Calculated properties

When the aqueous cleavage of the Si-C bond of SiF3-CH2NH2 (a cluster model of a low-k film, as made or after a plasma) by HF2⁻ (3 further explicit waters, etchant at 1 mol/L, associative path) is calculated with ωB97M-V/SMD//B3LYP-D4 (remark: this method missed its lab check), the relative Gibbs energy of intermediate 1 (adduct, 25 °C, separated reactants = 0) is -67.5 kJ/mol, the ΔG‡(TS2) with respect to the separated reactants for Si–F bond formation at 25 °C is -42.0 kJ/mol, the G(INT2, adduct) − G(separated reactants) at 25 °C is -82.6 kJ/mol, the Gibbs energy of the third transition state relative to the separated reactants (Si-C breaks and 3 H transfers, 25 °C) is 39.8 kJ/mol and the ΔG(separated reactants → product complex) at 25 °C is -180.8 kJ/mol.
We ran ωB97M-V/C-PCM//B3LYP-D4 on the aqueous cleavage of the Si-O bond of Si(OSi(OH)3)2F-OSi(OH)3 (a cluster model of SiO2) by OH⁻ (3 further explicit waters, etchant at 1 mol/L, associative path) (remark: this method missed its lab check) and found that its relative Gibbs energy of intermediate 1 (adduct, 25 °C, separated reactants = 0) is -1.0 kJ/mol, its G(INT2, adduct) − G(separated reactants) at 25 °C is -47.9 kJ/mol and its ΔG(TS3, Si–O cleavage) vs. separated reactants at 25 °C is -16.6 kJ/mol.
When the aqueous cleavage of the Si-O bond of SiF3-OSi(OH)F2 (a cluster model of SiO2) by HF2⁻ (3 further explicit waters, etchant at 1 mol/L, associative path) is calculated with PBE0-D3(BJ)/SMD//B3LYP-D4 (remark: this method missed its lab check), the relative Gibbs energy of intermediate 1 (adduct, 25 °C, separated reactants = 0) is -44.6 kJ/mol.
We ran PBE0-D3(BJ)/SMD//B3LYP-D4 on Si-O cleavage by aqueous HF/H3PO4 in a Si(OSiH3)2(OH)-OSiH3 cluster representing SiO2 (3 further explicit waters, etchant at 1 mol/L, its parts already together, associative path) (remark: this method missed its lab check) and found that its relative Gibbs energy of intermediate 1 (adduct, 25 °C, separated reactants = 0) is 37.7 kJ/mol.
We ran LC-ωPBE-D3(BJ)/SMD//B3LYP-D4 on the breaking of the Ga-O bond in a cluster model of Ga2O3, Ga(OH)2(H2O)-OGa(OH)2(H2O), by aqueous H2O2 along a pathway that preserves the latter's O-O bond (3 further explicit waters, etchant at 1 mol/L, a path on which the metal first binds the new group) (remark: this method missed its lab check; includes the metal's uptake of water; the metal may hold too few waters; forms with a further bridge, which can be much lower, were left out) and found that its G_rel of the 1st intermediate (intact bond, new metal-bound group other than H2O, T = 25 °C, referenced to separated reactants) is 12.2 kJ/mol.
When P-O bond cleavage in PO(OH)2-OPO(OH)2 (a PSG cluster model) by HF/H3O⁺ in aqueous solution (3 further explicit waters, etchant at 1 mol/L, its parts already together, associative path) is calculated with ωB97M-V/C-PCM//B3LYP-D4 (remark: this method missed its lab check), the relative Gibbs energy of intermediate 1 (adduct, 25 °C, separated reactants = 0) is 32.7 kJ/mol.
When acid hydrolysis of the Si–O bond in the SiO2 cluster model Si(OH)2F-OSi(OH)3 by aqueous H3O⁺ (4 further explicit waters, etchant at 1 mol/L, associative path) is calculated with ωB97M-V/SMD//B3LYP-D4 (remark: this method missed its lab check; a structure keeps a stray imaginary mode; probably too high, as the hydronium must stay beside the bond), the relative Gibbs energy of intermediate 1 (adduct, 25 °C, separated reactants = 0) is 43.8 kJ/mol.
We ran LC-ωPBE-D3(BJ)/SMD//B3LYP-D4 on Si-O cleavage by aqueous HF/H3PO4 in a SiF3-OSiH3 cluster representing SiO2 (3 further explicit waters, etchant at 1 mol/L, its parts already together, associative path) (remark: this method missed its lab check) and found that its relative Gibbs energy of intermediate 1 (adduct, 25 °C, separated reactants = 0) is -3.9 kJ/mol.
When Si–Si bond cleavage in the SiGe cluster model SiH2(OH)-Si(SiH3)2GeH3 by HF2⁻ in aqueous solution (3 further explicit waters, etchant at 1 mol/L, associative path) is calculated with ωB97M-V/C-PCM//B3LYP-D4 (remark: this method missed its lab check), the relative Gibbs energy of intermediate 1 (adduct, 25 °C, separated reactants = 0) is 33.5 kJ/mol, the Gibbs free energy of the second intermediate (bond cleaved, new group on the central atom) relative to the separated reactants at 25 °C is 13.3 kJ/mol and the TS3 free energy referenced to the free reactants (H transfer, 25 °C) is 31.2 kJ/mol.
We ran ωB97M-V/SMD//B3LYP-D4 on the aqueous cleavage of the W-O bond of WO2(OH)-OWO2OH (a cluster model of WO3) by HF2⁻ with NH4⁺ (3 further explicit waters, etchant at 1 mol/L, its parts already together, a path on which the metal first binds the new group) (remark: this method missed its lab check; includes the metal's uptake of water; the metal may hold too few waters; forms with a further bridge, which can be much lower, were left out) and found that its G_rel of the 1st intermediate (intact bond, new metal-bound group other than H2O, T = 25 °C, referenced to separated reactants) is -72.9 kJ/mol, its ΔG_TS2 (W-F bond forming + H transfer, T = 25 °C, relative to the free reactants) is -48.3 kJ/mol, its relative Gibbs energy ΔG of INT2 (bond uncleaved, incoming non-water group bound to the metal, 25 °C, separated reactants as zero) is -106.6 kJ/mol and its ΔG(separated reactants → product complex) at 25 °C is -71.3 kJ/mol.
We ran PBE0-D3(BJ)/SMD//B3LYP-D4 on the wet-etch step in which HF in water breaks the Ge-O bond of GeF3-OSiH3 (cluster model of the oxide formed on SiGe) (3 further explicit waters, etchant at 1 mol/L, associative path) (remark: this method missed its lab check) and found that its relative Gibbs energy of intermediate 1 (adduct, 25 °C, separated reactants = 0) is -23.1 kJ/mol and its ΔG_TS2 (Ge-O bond forming + H transfer, T = 25 °C, relative to the free reactants) is -11.1 kJ/mol.